DFT results

ScGe2SbTe5 (P3m1), biaxially strained by +1% in the (0001) plane by rev-vdW-DF2 => lattice parameter along the a axis 4.258 Å, c 16.91 Å, D_calc 5.941 g/cm3, mean nearest-neighbor separation 2.940 Å, shortest center-to-vertex distance in the Ge coordination polyhedron 2.916 Å, distance from Ge to its farthest first-shell neighbor 3.116 Å
Ba2SrTi3O9 (Cmmm), at 20 GPa by PBE => calculated min. direct gap 1.997 eV
ordered Cd0.25Zn0.75O (Cm), biaxially strained by +0.75% in the (001) plane by PBE => distance from Zn to its farthest first-shell neighbor 2.065 Å, (001) out-of-plane strain -0.852 %
rutile tin(IV) oxide by r2SCAN (remark: without LO-TO splitting) => top zone-centre optical mode 764 cm⁻¹; vs expt.: highest zone-centre phonon = 782 cm⁻¹ (rutile, single crystal, B2g, Raman active)
SiAl7 (P4/mmm) by r2SCAN => density of states within about 0.2 eV of the Fermi energy 0.379 states/eV per atom
AlB3N2P2 (Pmm2) by PBE+D3(BJ) (remark: doubtful) => average ε_∞ 12.56, n_∞ (orientational average) 3.545
Sn4GeS3Te2 (R3m), +0.5% biaxial strain in the (0001) plane by PET-OMAD-S (machine-learned potential) => energy relative to the unstrained structure 0.203 meV/atom, ⟨σ_∥⟩ (tension positive) 0.244 GPa
In2NP (P3m1), biaxially strained by +1.6% in the (10-10) plane by revTPSS => density of states within about 0.2 eV of the Fermi energy 0.119 states/eV per atom
ZnIn2Se4 (Aem2), -2.4% biaxial strain in the (001) plane by PBEsol => distance from Se to its farthest first-shell neighbor 2.647 Å, (001) out-of-plane strain 2.445 %
ReMoWO9 (P3m1) by rSCAN => density of states within about 0.4 eV of the Fermi energy 0.139 states/eV per atom
GeNb2O6 (R3) by HSE06@PBE => calculated band gap 3.52 eV
ScAl3O6 (Cm), biaxially strained by +3.6% in the (100) plane by WC => average electron effective mass 0.79 mₑ